DFT results

KMgSb (space group #129)
functional: r2SCAN+rVV10
electron density-of-states effective mass: 0.41 m_e
conduction band effective density of states Nc at room temperature: 6.6e+18 per cm³
gap to the next-higher conduction band: 0.21 eV
mh: 0.62 m_e
hole DOS mass mdh: 3.5 m_e
VB effective density of states at room temperature: 1.7e+20 per cm³

PbZrF6 (lead hexafluorozirconate) (space group #225)
functional: r2SCAN
electron density-of-states effective mass: 3.4 m_e
conduction band effective density of states Nc at room temperature: 1.6e+20 per cm³
gap to the next-higher conduction band: 0.21 eV
mh: 0.78 m_e
hole DOS mass mdh: 1.9 m_e
VB effective density of states at room temperature: 6.5e+19 per cm³

B3CeClH12Li (space group #217)
functional: r2SCAN
electron density-of-states effective mass: 29 m_e
conduction band effective density of states Nc at room temperature: 3.9e+21 per cm³
energy difference from the first conduction band to the next with the same spin: 0.00 eV
separation between Ec↑ and Ec↓: 0.86 eV
hole DOS mass mdh: 29 m_e
VB effective density of states at room temperature: 4e+21 per cm³

AgFO2Sr2 (space group #166)
functional: r2SCAN
electron density-of-states effective mass: 0.82 m_e
conduction band effective density of states Nc at room temperature: 1.9e+19 per cm³
gap to the next-higher conduction band: 2.24 eV
mh: 7.4 m_e
hole DOS mass mdh: 30 m_e
VB effective density of states at room temperature: 4.1e+21 per cm³

CePu3Rb4S8 (space group #166)
functional: r2SCAN+rVV10
electron density-of-states effective mass: 15 m_e
conduction band effective density of states Nc at room temperature: 1.5e+21 per cm³
energy difference from the first conduction band to the next with the same spin: 0.00 eV
separation between Ec↑ and Ec↓: 0.77 eV
hole DOS mass mdh: 13 m_e
VB effective density of states at room temperature: 1.2e+21 per cm³

F6H3OSb (space group #199)
functional: r2SCAN+rVV10
electron density-of-states effective mass: 0.79 m_e
conduction band effective density of states Nc at room temperature: 1.8e+19 per cm³
gap to the next-higher conduction band: 0.93 eV
mh: 9.2 m_e
hole DOS mass mdh: 6.3 m_e
VB effective density of states at room temperature: 4e+20 per cm³

FeO9Se3 (space group #9)
functional: r2SCAN+U
electron density-of-states effective mass: 4.5 m_e
conduction band effective density of states Nc at room temperature: 2.4e+20 per cm³
energy difference from the first conduction band to the next with the same spin: 0.06 eV
hole DOS mass mdh: 25 m_e
VB effective density of states at room temperature: 3.1e+21 per cm³
ΔE to next VB (same spin): 1.32 eV

BrCl5Sr3 (space group #12)
functional: r2SCAN+rVV10
electron density-of-states effective mass: 0.45 m_e
conduction band effective density of states Nc at room temperature: 7.6e+18 per cm³
gap to the next-higher conduction band: 0.45 eV
mh: 4.8 m_e
hole DOS mass mdh: 3.9 m_e
VB effective density of states at room temperature: 2e+20 per cm³

CeCu2GdO2Se2 (space group #99)
functional: r2SCAN
electron density-of-states effective mass: 1.3 m_e
conduction band effective density of states Nc at room temperature: 3.8e+19 per cm³
energy difference from the first conduction band to the next with the same spin: 0.41 eV
separation between Ec↑ and Ec↓: 0.32 eV
mh: 20 m_e
hole DOS mass mdh: 9.2 m_e

CoCuF6Mg (space group #15)
functional: r2SCAN+U
electron density-of-states effective mass: 7.6 m_e
conduction band effective density of states Nc at room temperature: 5.3e+20 per cm³
energy difference from the first conduction band to the next with the same spin: 0.01 eV
separation between Ec↑ and Ec↓: 2.64 eV
mh: 11 m_e
hole DOS mass mdh: 8.2 m_e

C11H14ClNO2 (space group #4)
functional: r2SCAN+rVV10
electron density-of-states effective mass: 7.6 m_e
conduction band effective density of states Nc at room temperature: 5.2e+20 per cm³
gap to the next-higher conduction band: 0.00 eV
mh: 5.2 m_e
hole DOS mass mdh: 9.8 m_e
VB effective density of states at room temperature: 7.7e+20 per cm³

MnO7P2 (space group #14)
functional: r2SCAN+U
electron density-of-states effective mass: 21 m_e
conduction band effective density of states Nc at room temperature: 2.5e+21 per cm³
energy difference from the first conduction band to the next with the same spin: 0.00 eV
mh: 14 m_e
hole DOS mass mdh: 11 m_e
VB effective density of states at room temperature: 9.2e+20 per cm³

ordered AlSb0.75As0.25 (space group #215)
functional: r2SCAN+rVV10
electron density-of-states effective mass: 0.19 m_e
conduction band effective density of states Nc at room temperature: 2.1e+18 per cm³
gap to the next-higher conduction band: 0.87 eV
mh: 0.41 m_e
hole DOS mass mdh: 1.5 m_e
VB effective density of states at room temperature: 4.4e+19 per cm³

NaMg(SO4)F·2H2O (space group #11)
functional: r2SCAN
electron density-of-states effective mass: 0.53 m_e
conduction band effective density of states Nc at room temperature: 9.6e+18 per cm³
gap to the next-higher conduction band: 2.75 eV
mh: 11 m_e
hole DOS mass mdh: 9.0 m_e
VB effective density of states at room temperature: 6.7e+20 per cm³

CEr2N2O2 (space group #164)
functional: r2SCAN
electron density-of-states effective mass: 0.71 m_e
conduction band effective density of states Nc at room temperature: 1.5e+19 per cm³
gap to the next-higher conduction band: 1.22 eV
mh: 2.9 m_e
hole DOS mass mdh: 8.0 m_e
VB effective density of states at room temperature: 5.7e+20 per cm³

Li5ScCl8 (space group Cmmm)
functional: r2SCAN
electron density-of-states effective mass: 8.1 m_e
conduction band effective density of states Nc at room temperature: 5.7e+20 per cm³
gap to the next-higher conduction band: 0.01 eV
mh: 3.4 m_e
hole DOS mass mdh: 7.5 m_e
VB effective density of states at room temperature: 5.1e+20 per cm³

Hf2N4SrZn (space group #63)
functional: r2SCAN
electron density-of-states effective mass: 0.70 m_e
conduction band effective density of states Nc at room temperature: 1.5e+19 per cm³
gap to the next-higher conduction band: 0.21 eV
mh: 0.78 m_e
hole DOS mass mdh: 0.83 m_e
VB effective density of states at room temperature: 1.9e+19 per cm³

Sr2YNbO6 (strontium yttrium niobate) (space group #201)
functional: r2SCAN
electron density-of-states effective mass: 3.9 m_e
conduction band effective density of states Nc at room temperature: 1.9e+20 per cm³
gap to the next-higher conduction band: 0.00 eV
mh: 3.2 m_e
hole DOS mass mdh: 7.2 m_e
VB effective density of states at room temperature: 4.9e+20 per cm³

BiCNa3O7Si (space group #11)
functional: r2SCAN
electron density-of-states effective mass: 2.3 m_e
conduction band effective density of states Nc at room temperature: 8.6e+19 per cm³
gap to the next-higher conduction band: 0.12 eV
mh: 0.96 m_e
hole DOS mass mdh: 3.8 m_e
VB effective density of states at room temperature: 1.9e+20 per cm³

BaF4 (space group #166)
functional: r2SCAN
electron density-of-states effective mass: 29 m_e
conduction band effective density of states Nc at room temperature: 3.9e+21 per cm³
mh: 1.1 m_e
hole DOS mass mdh: 13 m_e
VB effective density of states at room temperature: 1.1e+21 per cm³
splitting of the top two valence bands: 0.06 eV

Am3O7U (space group #63)
functional: r2SCAN+U
electron density-of-states effective mass: 8.2 m_e
conduction band effective density of states Nc at room temperature: 5.9e+20 per cm³
energy difference from the first conduction band to the next with the same spin: 0.00 eV
separation between Ec↑ and Ec↓: 1.15 eV
mh: 4.4 m_e
hole DOS mass mdh: 2.7 m_e

C30H28N2O4 (space group P-1)
functional: r2SCAN+rVV10
electron density-of-states effective mass: 9.2 m_e
conduction band effective density of states Nc at room temperature: 7e+20 per cm³
gap to the next-higher conduction band: 0.00 eV
mh: 9.2 m_e
hole DOS mass mdh: 8.6 m_e
VB effective density of states at room temperature: 6.4e+20 per cm³

F6IrTl (space group #148)
functional: r2SCAN
electron density-of-states effective mass: 3.2 m_e
conduction band effective density of states Nc at room temperature: 1.5e+20 per cm³
energy difference from the first conduction band to the next with the same spin: 0.08 eV
separation between Ec↑ and Ec↓: 2.77 eV
mh: 8.8 m_e
hole DOS mass mdh: 7.0 m_e

PbSe (space group P63mc)
functional: r2SCAN+rVV10
electron density-of-states effective mass: 0.50 m_e
conduction band effective density of states Nc at room temperature: 9e+18 per cm³
gap to the next-higher conduction band: 1.50 eV
mh: 0.30 m_e
hole DOS mass mdh: 0.84 m_e
VB effective density of states at room temperature: 1.9e+19 per cm³
experiment: PbSe (Fm-3m): hole mass 0.34 m_e (300 K)